{"formula": "Ni10In2Pb3Sn4Ge10", "sg": "Amm2", "xc": "PBEsol", "mean atomic volume [Å3/atom]": 18.0}